With r2SCAN, we obtain for Al9 Cu4 Sc11 in Cmmm, No. 65 a Cu-site Vzz of 2.06 ×10²¹ V/m², an EFG asymmetry (Cu) of 0.48, an abs(CQ) for Cu of 10.9 MHz and a highest Cu NQR frequency of 5.68 MHz.
Calculations on Al1 C1 Li2 O7 P1 in P21/m, No. 11 with r2SCAN yield a calculated lowest direct bandgap of 6.63 eV.